## TiNbV2N4 in P4/mmm, -2% biaxial strain in the (110) plane
GFN1-xTB (tight binding) results
volume: 8.0 Å³ per atom